Computed values

Q: What does DFT (LDA) give for CaSnP2 [I-42d]?
A: The orientationally averaged effective hole mass (harmonic average) is 0.402 m_0.

Q: What does DFT (LDA) give for lithium zinc bromide [I-4]?
A: The orientationally averaged effective hole mass (harmonic average) is 0.810 m_0.